Calculated properties

At the ωB97X-D3(BJ) level, gaseous HfCl2Br⁻ (singlet, anion of: bromodichlorohafnium) shows an energy of zero-point vibrations of 0.064 eV. At the HSE06 hybrid DFT level, Be on the Si site in α-quartz SiO2 in P3_221 (remark: this charge state isn't settled) shows a minimum Be–O interatomic distance in charge state -1 of 1.55 Å and a Δr(Be) from the lattice site, q = -1 of 0.20 Å.